crystal	system	method	remark	mean phonon-defect scattering rate from the mass change alone (2 THz) [ns⁻¹]	mean phonon-defect scattering rate from the mass change alone (3 THz) [ns⁻¹]	mean phonon-defect scattering rate from the mass change alone (4 THz) [ns⁻¹]	mean phonon-defect scattering rate from the mass change alone (6 THz) [ns⁻¹]	mean phonon-defect scattering rate from the mass change alone (8 THz) [ns⁻¹]	mean phonon-defect scattering rate from the mass change alone (12 THz) [ns⁻¹]
beta-Si3N4	Pb(Si) center, neutral, 1e20 defects/cm³	PBEsol (partly with r²SCAN force constants) + T-matrix and Boltzmann transport	the same calculation in r2SCAN missed its lab check; this method makes the pure crystal's conductivity far too high	12	170	500	120	78	67
AlN	Ni(Al) center, charge -1, 2 unpaired electrons, no free-carrier scattering, 1e20 defects/cm³	PBEsol (partly with r²SCAN force constants) + T-matrix and Boltzmann transport	the same calculation in r2SCAN missed its lab check on dopants that give free carriers; leaves out scattering by the defect's spin or reorientation; from a small supercell, whose images affect the defect strongly; sensitive to a small gap between the defect's levels	0.21	1.3	6.0	86	50	40